Simulation summary

LuNaO<sub>2</sub> (#141), (0 0 1) face, 5.0 Å thick film | DFT (PBE) | ionization potential 4.6 eV